{"compound": "TaWMo2N2", "space_group": "P21/m", "system": "-1.5% uniaxial strain along [100]", "method": "DFT-PBEsol", "remark": "doubtful", "elastic strain energy [meV/atom]": 3.362}
{"compound": "Mg2HfTiO6", "space_group": "Fm-3m", "method": "DFT (LDA)", "volume [Å³/atom]": 11.8}